First-principles data

We ran DFT (r2SCAN) on a Sr2Fe2O5(012) slab in No. 69 and found that its γ_surf is 0.99 J/m^2.
We ran DFT (r2SCAN) on the (30-32) surface of hexagonal Pd2Ge in P-62m and found that its γ_surf is 1.33 J/m^2.